Computed values

Compound, Symmetry, System, Functional, Principal ¹³C hyperfine coupling constant of smallest magnitude [MHz], ¹³C hyperfine principal value A_2 (intermediate in magnitude) [MHz], ¹³C hyperfine tensor eigenvalue with the largest absolute value [MHz], Part of the ¹³C hyperfine constant a_iso due to core-electron spin polarization [MHz]
4H-SiC, No. 186, "As_Si-V_Si complex, 4H polytype, charge -2, spin 1/2, on the quasi-cubic site of Si and the quasi-cubic site of Si, about C1 symmetry, nucleus: C with 3 Si at 1.83 to 1.84 Å, with the most spin", HSE, 55.6, 55.8, 232, -67.5